- hexagonal Sb2Te in P-3m1, no. 164: LDA+SOC electronic DOS in a window of about ±0.2 eV centered on the Fermi energy 0.075 states/eV per atom
- trigonal TaPt2SSe5 in P3m1, no. 156, -1.6% biaxial strain in the (0001) plane: SCAN electronic DOS in a window of about ±0.2 eV centered on the Fermi energy 0.223 states/eV per atom
- CsRbLiSb in P21/m: DFT (PBEsol) minimum optical phonon frequency ω_min at the Γ point (imaginary modes negative) 38.42 cm^-1
- rhombohedral NaCa2CsCl6 in R3, no. 146: PET-MAD-S 1.6+D3(BJ) (machine-learned potential) heat of formation -2.59 eV/atom
- Ta5Al in Cmmm: DFT (PBEsol) minimum optical phonon frequency ω_min at the Γ point (imaginary modes negative) 66.88 cm^-1
- CaSr3S4 in P4/mmm, +3% biaxial strain in the (100) plane: r2SCAN meta-GGA minimum optical phonon frequency ω_min at the Γ point (imaginary modes negative) 62.39 cm^-1, average high-frequency dielectric constant 4.282, long-wavelength refractive index n∞ averaged over polarisation directions 2.069
- hexagonal Zr4GaGeC2 in P-6m2, no. 187: HSE06 hybrid DFT calculated E_gap 0.00 eV
- monoclinic Mg4Pt3AuGa2 in C2, no. 5, +2% biaxial strain in the (001) plane: r2SCAN meta-GGA electronic DOS in a window of about ±0.2 eV centered on the Fermi energy 0.291 states/eV per atom, strain energy Es 7.209 meV/atom, ⟨σ∥⟩ (tension positive) 3.220 GPa
- Ni2Cd3 in P-3m1: r²SCAN+rVV10 mean atomic volume 16.9 Å3/atom
- cristobalite-type BAsO4 in I-4, no. 82, +1.2% biaxial strain in the (110) plane: r2SCAN meta-GGA strain perpendicular to the (110) plane -0.795 %
- CsPbBiF6 in P312: DFT (PBEsol) elastic stiffness coefficient c33 14.58 GPa, elastic stiffness coefficient c44 7.77 GPa, Voigt-Reuss-Hill Poisson ratio ν_VRH 0.349, vL (polycrystal) 2.329 km/s, polycrystalline shear wave velocity 1.123 km/s, Debye temperature from elastic constants 129.7 K
- Ti4Cr in I4/m, +3% biaxial strain in the (001) plane, other dimensions held: r2SCAN meta-GGA electronic DOS in a window of about ±0.2 eV centered on the Fermi energy 1.270 states/eV per atom, strain energy Es 22.33 meV/atom, ⟨σ∥⟩ (tension positive) 6.932 GPa